SiS₂ (silicon(IV) sulfide) in C222₁ / DFT (r2SCAN) / density: 2.125 g/cm³ / mean distance to the nearest neighbour: 2.131 Å / lattice constant a: 5.435 Å / lattice constant b: 10.63 Å / lattice constant c: 9.980 Å / mean distance from the S site to its 2 nearest neighbours: 2.137 Å [experiment: SiS2 (Ibam): density = 2020 kg/m³, or 2.02 g/cm³ (298 K)]
P₂O₂S in P3̄m1 / DFT-LDA (remark: doubtful: it includes the strain energy of another functional's geometry) / energy of formation: -0.7 eV per atom
GeSi₉C₂ in Pmm2 / PET-MAD-S 1.6 (machine-learned potential) / bulk modulus: 116 GPa
Y₂Sc₂SeS₃ in Pm / DFT (r2SCAN) / density: 4.518 g/cm³ / mean distance to the nearest neighbour: 2.648 Å / lattice constant a: 6.533 Å / lattice constant b: 3.758 Å / lattice constant c: 6.980 Å / β of the conventional cell: 108.2 °
AuPO4 in C2/c / PET-OMAD-S (machine-learned potential) (remark: doubtful: it relaxed to a cell whose proportions differ from the given one's by over 8%) / volume: 15 Å³ per atom
wurtzite indium monoarsenide in P6₃mc, -1.6% uniaxial strain along [0001] / GFN1-xTB (tight binding) / energy relative to the unstrained cell: 1.544 meV/atom / uniaxial stress, positive in tension: -1.075 GPa
CoTe5 in P2/m, at 3 GPa / DFT (r2SCAN) / density of states within about 0.2 eV of the Fermi level: 0.559 states/eV per atom
NaRhS₂ in P3̄m1, +2% uniaxial strain along [11-20], other dimensions held / hybrid DFT (HSE06) / computed smallest direct gap: 2.236 eV